Calculated properties

[TASK on r2SCAN geometries] Mo_Mg-doped MgZnO2 (Pmc2_1, 3.12% of Mg sites, 6.6×10^20 cm^-3), ordered alloy, periodic array of neutral dopants, at the undoped r2SCAN lattice, site symmetry 1, no spin-orbit coupling (remark: not checked against measurements; another form is close in energy, and other methods may prefer it; dopant states pin the Fermi level, so the carrier count is an estimate): calculated mean energy of the third-lowest majority-spin Mo d level in the gap (above the valence band edge) = 3.31 eV, calculated bottom of the third-lowest majority-spin Mo d level in the gap (above the valence band edge) = 3.28 eV, calculated top of the third-lowest majority-spin Mo d level in the gap (above the valence band edge) = 3.32 eV, filling of the third-lowest majority-spin Mo d level in the gap = 100 %, share on Mo of the third-lowest majority-spin Mo d level in the gap = 69 %